CsLiZrF6 in P312, no. 149
functional: DFT-r2SCAN
remark: without LO-TO splitting
top zone-centre optical mode: 576 1/cm

TiSn3O8 in Immm
functional: DFT-HSE06
V/N: 11.6 A^3/atom

Fe3MnB2 in Fmm2
functional: BEEF-vdW
average DOS within approximately ±0.4 eV of the Fermi level: 0.856 states/eV per atom
spin polarisation near the Fermi level: -4.38 %
largest on-site spin moment: 1.985 μ_B

In2Ga2Se3Te in Cm, no. 8
functional: rVV10
V/N: 29.6 A^3/atom

W4C2SiGe in P-6m2, no. 187, on the lattice of Ta4C2SiGe
functional: DFT-r2SCAN
average nearest-neighbor distance ⟨dNN⟩: 2.299 Å
⟨d⟩ from the W site to its 3 NNs: 2.173 Å

AuScS2 in R-3m, no. 166
functional: DFT-PBEsol
ΔHf: -1.21 eV/atom

GdOH in P4/nmm
functional: LDA+U
V/N: 10.8 A^3/atom

Ta2V2WMn in P4mm, no. 99
functional: PET-OMat-S (machine-learned potential)
ΔHf: -0.09 eV/atom

Hf2Ag in I4/mmm, on the lattice of Ti2Ag
functional: DFT-PBEsol
phonon-limited basal-plane resistivity at room temperature: 19.21 μΩ-cm
e-ph resistivity at room temperature (I ∥ c): 14.82 μΩ-cm
electron-phonon coupling strength λ: 0.465
electron mean free path (EMFP) at room temperature: 7.407 nm

Al5N2P3 in R3m, no. 160
functional: PET-OMat-S (machine-learned potential)
remark: without LO-TO splitting
top zone-centre optical mode: 689 1/cm

Na3In3Se2S4 in C2/m, no. 12
functional: DFT-PBEsol
V/N: 21.9 A^3/atom

PbAg2Se2 in P-3m1, no. 164
functional: DFT-HSE06
ΔHf: -0.34 eV/atom